First-principles data

At the HSE06-D3(BJ)//r2SCAN+rVV10 level, the reaction Hf(N2H4)* + 4 Cl* → Hf vacancy + HfCl4(N2H4)(g) at a top Hf atom (originally bonded to 4 O and 3 Cl) on chlorine-terminated m-HfO2(-111) with a Cl surface density of 9.2 nm⁻² (surface area of 1.31 nm² per cell) (remark: not checked against measurements; includes the strain of a crowded layer; may include a rearrangement of the surface) shows an E_des(etch product) of 2.53 eV.
According to PW6B95-D3(BJ)//ωB97X-D3(BJ), the reactant complex for the gas-phase reaction of Al(CH3)3 with SiH3OSiOSiH3 to form Al(Si(CH3)(OSiH3)2)(CH3)2 (singlet; second reactant: a molecular model of a twofold Si, which is a silylene; surface modeled: silica) (remark: not checked against measurements) has an enthalpy change from the free reactants at 298 K of -64.9 kJ/mol.
At the harmonic transition-state theory on optB88-vdW//rev-vdW-DF2 level, the decomposition of chemisorbed or physisorbed CHCC to surface-bound CCC and H on Al/Co-terminated CoAl(110) (remark: the same calculation in rev-vdW-DF2 missed its lab check on barriers; the program warned about an electronic state) shows a log₁₀ of the forward rate constant kf (s⁻¹) at 200 °C of 6.4, a log₁₀ of the forward rate constant kf (s⁻¹) at 300 °C of 7.6, a log₁₀ of the forward rate constant kf (s⁻¹) at 400 °C of 8.5 and a log10 kb (s⁻¹ per site, unit coverages) at 300 °C of 5.9.
According to CCSD(T)//ωB97X-D3(BJ), the gas-phase dissociation tBuCl → CH3CCl(CH2)CH3 + H (parent molecule: tert-butyl chloride) (remark: not checked against measurements) has a bond dissociation energy at 0 K of 4.32 eV.
At the ωB97M-V//ωB97X-D3(BJ) level, the gas-phase dissociative ionization e⁻ + PH2I → PH2⁺ + I + 2 e⁻ (remark: not checked against measurements) shows a 0 K thermochemical threshold energy of 11.78 eV.
According to r2SCAN + transition-state theory with a kT/h prefactor, threefold-coordinated Si atom bonded to two N and one O, close to the Si4O5N2/Si(001) interface (4.1 Å into the amorphous Si4O5N2 from interface 1, total charge 0, reaction: Si-H + H2O → Si-OH + H2) (remark: one path at one site in one model; an end point may not be fully relaxed; more than one step, with one saddle converged; not checked against measurements) has a decadic logarithm of the ZPVE-corrected rate constant of the reverse reaction in s⁻¹ at 125 °C of -14.5 and a decadic logarithm of the ZPVE-corrected rate constant of the reverse reaction in s⁻¹ at 400 °C of -3.0.
According to r2SCAN+rVV10, brookite TiO2 with 4 Al for Ti and 2 O vacancies in 16 formula units (most stable ordering identified (P-1), optimized at zero stress) (remark: not checked against measurements; the brookite cell's phonons weren't tested) has a shortest cell length of 5.094 Å, a middle value of the three lattice constants of 5.451 Å, a maximum cell edge length, max(a, b, c) of 9.225 Å, a volume per formula unit of 32.00 Å³ and a greatest distance of any atom from its ideal site of 1.21 Å.
According to scalar-relativistic LDA, a neutral Pd atom interacting with a neutral Pt atom in vacuum (lowest-energy spin-unrestricted solution found) (remark: unlike r2SCAN's) has a number of excess majority-spin electrons at a distance of 0.45 Å of 2 and a number of excess majority-spin electrons at a distance of 1.3 Å of 2.
According to DFT (r2SCAN), an O atom (bonded to 1 Ga and 2 Zn; 2.69 Å from the defect) at an O vacancy holding one H (charge -1; as H on metal; the missing O was bonded to 1 In, 1 Ga and 2 Zn; nearest metals In at 1.9 Å, Ga at 1.9 Å, Zn at 2.4 Å, Zn at 2.4 Å and Zn at 3.4 Å) in amorphous 2:1:3 indium-gallium-zinc oxide (remark: such values missed their lab check; a learned potential made the glass; it may ionize in a larger cell; metals trap two of the electrons, and in HSE06 such forms are almost never as stable as charge +1) has a C_Q (e²qQ/h) of ¹⁷O of -2.09 MHz and an asymmetry parameter of the nuclear quadrupole interaction of 0.31.
At the HISS + transition-state theory with r2SCAN prefactors level, H interstitial in amorphous In-Ga-Zn-O (In:Ga:Zn = 1:2:1) (sample #1, 171 atoms) (remark: a learned potential made the glass; the activation energy is too high, to judge by measurements) shows an Ea from an Arrhenius fit of the defect diffusivity over 100–400 °C, charge state +1 of 1.30 eV and a log10 of the Arrhenius prefactor of the diffusivity in cm²/s for charge +1 between 100 and 400 °C of -1.8.
At the detailed balance with unit sticking on rev-vdW-DF2 level, SiH3OCH(CH3)2 adsorbed on Si-terminated C49-TiSi2(021) (axes a < c < b) (remark: this method missed its lab check on binding energies) shows a log10(k_des/s⁻¹) at 200 °C of 11.6, a log10(k_des/s⁻¹) at 300 °C of 12.5 and a log10(k_des/s⁻¹) at 400 °C of 13.1.
According to B3LYP-D4/C-PCM, the aqueous cleavage of the Hf-O bond of Hf(OH)3-OZr(OH)3 (a cluster model of doped or mixed HfO2) by water (3 further explicit waters, in pure water, hydrolysis) (remark: this method missed its lab check; the metal has fewer neighbors than in many solids, so may react far more easily than its film; the metal may hold too few waters; ωB97M-V's barriers on metals are below measured ones; forms with a further bridge, which can be much lower, were left out) has a Gibbs energy change at 25 °C on going from the structure at the foot of the ωB97M-V barrier to the one at its top of 48.0 kJ/mol.
At the TASK level, H interstitial near the amorphous Al2O3/amorphous SiO2 interface (amorphous Al2O3 layer, 4.9 Å away from interface 2, bonded to 1 oxygen when the charge is +1 and to 2 aluminum when it is -1) (remark: one site in one model; a metastable level in HSE06; the H stays a proton, with its electrons on the stack's own atoms; the same calculation in HSE06 missed its lab check) shows a defect level (+1/0) above EV of a-Al2O3 of 4.73 eV.
At the DFT (r2SCAN) level, the [-111] symmetric tilt grain boundary Σ19(532) in bcc tantalum (remark: not checked against measurements) shows a Griffith work of fracture of the perfect crystal on the boundary planes of 5.73 J m⁻².
According to PBE0-D3(BJ)//ωB97X-D3(BJ), gaseous CH3CCl3 (name: 1,1,1-trichloroethane) has a vertical ionisation energy (VIE) of 10.79 eV.
At the PBE0-D3(BJ)//ωB97X-D3(BJ) level, ion-pair production in the gas phase (e + SiBr2 → SiBr⁺ + Br⁻ + e) (remark: not checked against measurements) shows a 0 K thermochemical threshold energy of 7.82 eV.
At the RPBE at r2SCAN's lattice level, C on O's site next to interstitial K in alpha-quartz SiO2 [P3221] (charge 0, C1 symmetry, local vibrational mode: the 2nd highest of 2, in a phonon gap) (remark: its lab check passed, but had no case like this; may lie within the host's longitudinal optical band) shows an ω_harm of 901 cm^-1.
At the r2SCAN+rVV10 level, the reaction [C2H3O2]* + Hf(NEtMe)4 → NEtMe* + [C2H3O2]Hf(NEtMe)3 (Hf(NEtMe)4 = tetrakis(ethylmethylamido)hafnium) at a full inhibitor layer of acetic acid (bound by AcOH + NH2* → C2H3O2* + NH3; 4.3 per nm²), less one molecule per cell, on amorphous Si3N4 with 4.3 NH2 and 4.3 NH per nm² (1.16 nm² cell) (remark: not checked against measurements; its edge-sharing tetrahedra may be unusually reactive; one patch of a glass that a learned potential made; the slab has a lower form) shows a final-state energy with products adsorbed, relative to reactants at infinite separation of -1.67 eV and an overall energy change of reaction from isolated reactants to isolated products of -0.74 eV.
According to harmonic transition-state theory on optB88-vdW//rev-vdW-DF2, the reaction chain-C6* → CCCC* + C2* on Si-terminated MnP-type RhSi(011) (axes b < a < c) (chain-C6: a chain of bare carbon atoms) (remark: the same calculation in rev-vdW-DF2 missed its lab check on barriers) has a log₁₀ of the forward rate constant kf (s⁻¹) at 200 °C of -4.1, a log₁₀ of the forward rate constant kf (s⁻¹) at 300 °C of -1.0, a log₁₀ of the forward rate constant kf (s⁻¹) at 400 °C of 1.1 and a log10 kb (s⁻¹ per site, unit coverages) at 300 °C of 2.7.
According to B2GP-PLYP-D3(BJ)//ωB97X-D3(BJ), the gas-phase dissociative ionization e⁻ + SiCl3(NEtMe) → SiCl3⁺ + NEtMe + 2 e⁻ (remark: not checked against measurements) has a 0 K thermochemical threshold energy of 11.98 eV.
At the DFT (r2SCAN) level, one impact of a neutral 25 eV He atom on uncovered W(100) substrate (incident along the normal, on a line that passes 0.46 Å from W at the top and 1.80 Å from W 1.5 Å below the top, slab at 0 K, at the moment of the greatest force on the projectile) (remark: not checked against measurements; one trajectory, not a mean) shows a system potential energy measured from that of the unperturbed target and the free projectile of 20.48 eV.
According to RPBE, Ir self-diffusion along the coherent interface of Ir(111) with Ru(0001) (surface cell ratio 1:1, misorientation 0°, Ru strain ε1 = 0.5%, ε2 = 0.5%) (remark: the same calculation in r2SCAN missed its lab check; an idealized interface; metastable, as the host can rebuild around the defect) has an energy required to form an Ir self-interstitial of 8.03 eV.
At the transition-state theory on optB88-vdW//r2SCAN+rVV10 level, HfCl4 adsorbed on Si(100)-(2×1):Cl with one Cl per dimer atom (1.18 nm² slab cell, gas phase at 10 Pa) (remark: not checked against measurements) shows a log10 of the equilibrium fractional coverage by the intact molecule at 250 °C, ignoring reactions of -8.8.
According to ωB97M-V//ωB97X-D3(BJ), the gas-phase dissociation IrCp(SMe2)⁻ → Ir(SMe2) + Cp⁻ (remark: not checked against measurements) has a dissociation energy (T = 0 K) of 2.26 eV.
At the LAK on r2SCAN geometries level, an O atom (bonded to 3 In and 1 Zn; 3.88 Å from the defect) at an O vacancy holding one H (charge -1; as H on metal; the missing O was bonded to 1 In, 1 Ga and 2 Zn; nearest metals Zn at 1.4 Å, Ga at 1.6 Å, Zn at 2.3 Å, In at 2.4 Å and Ga at 3.4 Å) in amorphous In-Ga-Zn oxide (In:Ga:Zn = 1:3:2) (remark: such values missed their lab check; a learned potential made the glass; it may ionize in a larger cell; metals trap two of the electrons, and in HSE06 such forms are almost never as stable as charge +1) shows a C_Q (e²qQ/h) of ¹⁷O of 1.46 MHz.
At the ωB97M(2)//PBE0-D3(BJ) level, the gas-phase reaction Co(MeCp)2 + H2 → Co(MeCp)H + MeCpH (remark: not checked against measurements; far from the other functionals; a ground state's spin is unsure) shows a molar enthalpy of reaction, Δ_rH_m, at 298 K of 295.1 kJ/mol.
According to rev-vdW-DF2, Al(C2H5)Cl adsorbed on Al-terminated θ-CuAl2(001) (remark: this method missed its lab check) has a formation energy relative to Al(s), CH4(g), HCl(g) and H2(g) of -0.73 eV.
At the RPBE//r2SCAN+rVV10 level, the ligand transfer O* + SiF4 → O-SiF3* + F*, which hands F to a top Al atom (originally bonded to 3 O) on adsorbate-free α-Al2O3(0001) (surface area of 1.37 nm² per cell) (remark: not checked against measurements) shows an adsorption energy of the reactant in the initial state, negative when bound of -1.20 eV and a reaction energy relative to the separated reactants of -2.08 eV.
According to LAK, La2Al2I [#194] (relaxed using the r2SCAN functional) (remark: without dispersion, so weakly bound layers or chains may lie too far apart) has a ballistic-limit conductance per cross-sectional area, current crossing the (0001) plane of 0.0891 ×10¹⁵ S/m², a ballistic-limit conductance per cross-sectional area, current crossing the (10-10) plane of 0.298 ×10¹⁵ S/m², a ballistic-limit conductance per cross-sectional area, current crossing the (11-20) plane of 0.305 ×10¹⁵ S/m² and a ballistic-limit conductance per cross-sectional area, current crossing the (10-11) plane of 0.292 ×10¹⁵ S/m².
According to DFT (r2SCAN), an In atom (bonded to 5 O at 2.04 to 2.28 Å) in a-InGaZnO4 at a low density of 5.53 g/cm³ (defect-free, melt-quenched sample 8) (remark: such values missed their lab check, which had only other elements; a learned potential made the glass) has a ¹¹⁵In C_Q of 307 MHz and an asymmetry parameter of the nuclear quadrupole interaction of 0.49.
At the harmonic transition-state theory on rev-vdW-DF2 level, the formation of CH3CHC* and H* from CH3CH2C* on the Mo/N-terminated β-Mo2N(001) slab (remark: this method missed its lab check on barriers) shows a log₁₀ of the forward rate constant kf (s⁻¹) at 200 °C of 10.4, a log₁₀ of the forward rate constant kf (s⁻¹) at 300 °C of 10.9, a log₁₀ of the forward rate constant kf (s⁻¹) at 400 °C of 11.3 and a log10 kb (s⁻¹ per site, unit coverages) at 300 °C of 7.8.
At the r2SCAN-D4//ωB97X-D3(BJ) level, gaseous Re(NH2)⁻ (sextet, anion of: amidorhenium) (remark: a structure keeps a stray imaginary mode) shows a ΔEel(sextet → quartet) of 0.46 eV.